Simulation summary

Within HSE06@PBE, α-quartz-type GaAsO4 (P3121) is found to have a computed smallest direct gap of 5.105 eV.

Within PBEsol, CdSnO2 (P4/mmm) is found to have a bulk modulus of 123 GPa.